Computed values

According to r2SCAN+rVV10, a (1 0 0)-oriented surface of ordered Mg0.4Cd0.6Se (I-4m2, No. 119) (Mg2Cd3Se5 termination above Mg2Cd3Se5) has an outward displacement of the outermost Cd atoms relative to the slab centre of -0.52 Å, an outward displacement of the outermost Se atoms relative to the slab centre of 0.18 Å and an outward displacement of the outermost Mg atoms relative to the slab centre of -0.42 Å.
According to r²SCAN, the N(O)–Sn(Ga) complex in beta-Ga2O3 (C2/m, No. 12) has a lowest calculated energy vs. the NN pair (charge 0, separation 3.64 Å) of 0.34 eV.
At the r²SCAN level, a (1 0 2)-oriented surface of Sn3Sr4O10 (I4/mmm, No. 139) (SnO2 termination above SrO, SrO, SnO2 and SrO, from the bulk band edges) shows an electron affinity χ of 2.66 eV.
According to HSE, the In(Sb) defect in orthorhombic Sb2Se3 (Pnma, No. 62) (Wyckoff site 4c, atomic coordinates 0.36, 0.25, 0.96) (remark: further charges may be stable) has a transition level (2-/0) above E_v of 1.25 eV and a transition level (2-/0) below E_c of 0.20 eV.